First-principles data

CCSD(T)//ωB97X-D3(BJ) run on gas-phase ion-pair formation e⁻ + InMe2(NH2) → InMe2⁺ + NH2⁻ + e⁻ (remark: not checked against measurements) finished: thermochemical threshold Eth(0 K) = 8.44 eV
r²SCAN-D4//ωB97X-D3(BJ) run on the gas-phase dissociative electron attachment e⁻ + GaH2(PH3) → GaH(PH3)⁻ + H (remark: not checked against measurements) finished: thermochemical threshold Eth(0 K) = 1.70 eV
PBE0-D3(BJ)//ωB97X-D3(BJ) run on GeH(OH)⁻ + H dissociation channel of electron attachment to an isolated GeH2(OH) molecule (remark: not checked against measurements) finished: thermochemical threshold Eth(0 K) = 1.18 eV
ωB97M-V//ωB97X-D3(BJ) run on gas-phase dissociative electron attachment e⁻ + IrCp(CO)(SMe2) → IrCp(CO)⁻ + Me2S (remark: not checked against measurements) finished: thermochemical threshold Eth(0 K) = 0.57 eV
PBE0-D3(BJ)//ωB97X-D3(BJ) run on the gas-phase dissociative electron attachment e⁻ + InH3(OMe2) → InH2(OMe2) + H⁻ (remark: not checked against measurements) finished: thermochemical threshold Eth(0 K) = 2.42 eV
PBE0-D3(BJ)//ωB97X-D3(BJ) run on gas-phase dissociative electron attachment e⁻ + ZnMe(OSiMe3) → ZnMe⁻ + OSiMe3 (remark: not checked against measurements) finished: thermochemical threshold Eth(0 K) = 3.67 eV
r²SCAN-D4//ωB97X-D3(BJ) run on electron attachment to an isolated Co(PF3)2 molecule with dissociation into neutral Co(PF3) and the PF3⁻ anion (remark: not checked against measurements; the double hybrid and the other functionals disagree) finished: thermochemical threshold Eth(0 K) = 1.85 eV
PBE0-D3(BJ)//ωB97X-D3(BJ) run on Co(CO) + H⁻ channel of DEA to gaseous CoH(CO) (remark: not checked against measurements) finished: thermochemical threshold Eth(0 K) = 2.41 eV
ωB97M-V//ωB97X-D3(BJ) run on gas-phase dissociative electron attachment e⁻ + Si(CH2tBu)Cl3 → Si(CH2tBu)Cl2⁻ + Cl (remark: not checked against measurements) finished: thermochemical threshold Eth(0 K) = 2.51 eV
B2GP-PLYP-D3(BJ)//ωB97X-D3(BJ) run on gas-phase dissociative ionization e⁻ + MoCp2Br → MoCpBr + Cp⁺ + 2 e⁻ (remark: not checked against measurements) finished: thermochemical threshold Eth(0 K) = 12.12 eV
PBE0-D3(BJ)//ωB97X-D3(BJ) run on gas-phase ion-pair formation e⁻ + GaMe(nBu) → Ga(nBu)⁺ + CH3⁻ + e⁻ (remark: not checked against measurements) finished: thermochemical threshold Eth(0 K) = 8.62 eV
B2GP-PLYP-D3(BJ)//ωB97X-D3(BJ) run on SiCl2I⁻ + Cl dissociation channel of electron attachment to an isolated SiCl3I molecule (remark: not checked against measurements) finished: thermochemical threshold Eth(0 K) = 1.47 eV
r²SCAN-D4//ωB97X-D3(BJ) run on the gas-phase dissociative ionization e⁻ + MoO3 → MoO2 + O⁺ + 2 e⁻ (remark: not checked against measurements) finished: thermochemical threshold Eth(0 K) = 19.76 eV
B2GP-PLYP-D3(BJ)//ωB97X-D3(BJ) run on gas-phase dissociative ionization e⁻ + W(NtBu)2(NMe2)2 → W(NtBu)(NMe2)2⁺ + NtBu + 2 e⁻ (remark: not checked against measurements) finished: thermochemical threshold Eth(0 K) = 11.31 eV
ωB97M-V//ωB97X-D3(BJ) run on reaction AsH2(CF3)(g) + e⁻ → AsH2⁺(g) + CF3⁻(g) + e⁻ (remark: not checked against measurements) finished: thermochemical threshold Eth(0 K) = 10.23 eV
r²SCAN-D4//ωB97X-D3(BJ) run on polar dissociation of an isolated As(CF3)3 molecule to As(CF3)2⁻ and CF3⁺ by electron impact (remark: not checked against measurements) finished: thermochemical threshold Eth(0 K) = 9.11 eV
PBE0-D3(BJ)//ωB97X-D3(BJ) run on the gas-phase ion-pair formation e⁻ + SeMe(NCO) → SeMe⁺ + NCO⁻ + e⁻ (remark: not checked against measurements) finished: thermochemical threshold Eth(0 K) = 8.03 eV
ωB97M-V//ωB97X-D3(BJ) run on the gas-phase dissociative electron attachment e⁻ + AlMe2Ph → AlMePh + CH3⁻ (remark: not checked against measurements) finished: thermochemical threshold Eth(0 K) = 3.64 eV
CCSD(T)//ωB97X-D3(BJ) run on the gas-phase dissociative ionization e⁻ + HfH2F2 → HfHF2 + H⁺ + 2 e⁻ (remark: not checked against measurements) finished: thermochemical threshold Eth(0 K) = 17.03 eV
r²SCAN-D4//ωB97X-D3(BJ) run on gas-phase ion-pair formation e⁻ + SiF(OMe) → SiF⁺ + OCH3⁻ + e⁻ (remark: not checked against measurements) finished: thermochemical threshold Eth(0 K) = 10.92 eV
PBE0-D3(BJ)//ωB97X-D3(BJ) run on MoSF3 + F⁻ channel of DEA to gaseous MoSF4 (remark: not checked against measurements) finished: thermochemical threshold Eth(0 K) = 1.08 eV
PBE0-D3(BJ)//ωB97X-D3(BJ) run on gas-phase dissociative ionization e⁻ + MeOH → OCH3 + H⁺ + 2 e⁻, parent molecule: methanol finished: thermochemical threshold Eth(0 K) = 17.83 eV
B2GP-PLYP-D3(BJ)//ωB97X-D3(BJ) run on gas-phase dissociative electron attachment e⁻ + Ti(OEt) → Ti + OEt⁻ (remark: not checked against measurements; a ground state's spin is unsure) finished: thermochemical threshold Eth(0 K) = 2.23 eV
r²SCAN-D4//ωB97X-D3(BJ) run on CrBr3⁻ + O dissociation channel of electron attachment to an isolated CrOBr3 molecule (remark: not checked against measurements) finished: thermochemical threshold Eth(0 K) = 1.31 eV
r²SCAN-D4//ωB97X-D3(BJ) run on gas-phase ion-pair formation e⁻ + RhCp(CO)(OH2) → RhCp(OH2)⁻ (as loosely held pieces) + CO⁺ + e⁻ (remark: not checked against measurements) finished: thermochemical threshold Eth(0 K) = 15.78 eV
ωB97M-V//ωB97X-D3(BJ) run on F⁻ formation from gaseous SiF2BrI by electron-induced ion-pair dissociation, leaving SiFBrI⁺ (remark: not checked against measurements) finished: thermochemical threshold Eth(0 K) = 10.88 eV
PBE0-D3(BJ)//ωB97X-D3(BJ) run on gas-phase dissociative ionization e⁻ + SiH2(SMe2) → SiH2⁺ + Me2S + 2 e⁻ (remark: not checked against measurements) finished: thermochemical threshold Eth(0 K) = 10.25 eV
CCSD(T)//ωB97X-D3(BJ) run on gas-phase dissociative ionization e⁻ + GeMe(NH2) → Ge(NH2) + CH3⁺ + 2 e⁻ (remark: not checked against measurements) finished: thermochemical threshold Eth(0 K) = 12.55 eV
ωB97M-V//ωB97X-D3(BJ) run on gas-phase dissociative electron attachment e⁻ + InHEt2 → InEt2⁻ + H (remark: not checked against measurements) finished: thermochemical threshold Eth(0 K) = 1.75 eV
r²SCAN-D4//ωB97X-D3(BJ) run on gas-phase ion-pair formation e⁻ + disilazane → NSi2H6⁺ (rearranged) + H⁻ + e⁻ (remark: not checked against measurements) finished: thermochemical threshold Eth(0 K) = 9.76 eV
PBE0-D3(BJ)//ωB97X-D3(BJ) run on MoHCl4 + H⁻ channel of DEA to gaseous MoH2Cl4 (remark: not checked against measurements; the neutral has a lower form) finished: thermochemical threshold Eth(0 K) = 0.82 eV
PBE0-D3(BJ)//ωB97X-D3(BJ) run on gas-phase ion-pair formation e⁻ + Pt(PMe3) → Pt⁻ + PMe3⁺ + e⁻ (remark: not checked against measurements; includes a large, rough spin-orbit shift) finished: thermochemical threshold Eth(0 K) = 8.88 eV